r²SCAN gives BaF (barium monofluoride) (space group I4̄3m) a magnetic moment of 0.00 μB/atom. r²SCAN with spin–orbit coupling gives Fe₅Al (space group Cmmm) an orbital moments (spins along c, Al) of -0.002 μB and an orbital moments (spins along b, Al) of -0.002 μB. r²SCAN predicts that the 197Au Mössbauer spectrum of MgAg₄Au (space group C2/m) has a quadrupole splitting (Au) of 0.74 mm/s, a field gradient Vzz (Au) of 6.97 ×10²¹ V/m² and a field gradient's asymmetry (Au) of 0.10. r²SCAN predicts that Fe2PtCu (space group P4/mmm) has a field gradient Vzz (Fe) of -3.85 ×10²¹ V/m², a field gradient Vzz (Pt) of -10.4 ×10²¹ V/m² and a field gradient's asymmetry (Pt) of 0.00. r²SCAN+rVV10 gives AgYTe₂ (001)/SiO₂ (001) (P4₁2₁2) a work of separation of 0.57 J/m² and an interface dipole of -0.30 eV. r²SCAN gives Zr2Pd3Au2 (space group C2/m) a field gradient Vzz (Au) of 5.62 ×10²¹ V/m² and a field gradient's asymmetry (Au) of 0.93. r²SCAN with HSE06 band edges gives Cl on O's site in Sr2Bi2O7 (space group Imma) (site 8h at 0 0.09 0.27, in equilibrium with the phases into which the crystal would decompose) (remark: further charges may be stable) a formation energy with Fermi level at valence band top (charge +1) of 0.19 eV. r²SCAN+rVV10 gives Sb₀.₂Se₀.₈ glass a mean Born charge (Sb) of 2.79 e and a mean Born charge (Se) of -0.70 e.